α-alumina (R-3c), Co atom occupying an Al lattice site, neutral; r2SCAN; off-centre shift of cobalt relative to the lattice site: 0.08 Å
zinc-blende gallium phosphide (F-43m), Co atom occupying a Ga lattice site, charge -1, 3 unpaired electrons; r2SCAN; off-centre shift of cobalt relative to the lattice site: 0.00 Å
zinc-blende BP (F-43m), Co on B's site, charge +1, 1 unpaired electron; r2SCAN (remark: rough, as its spin state depends on the k-points); off-centre shift of cobalt relative to the lattice site: 0.06 Å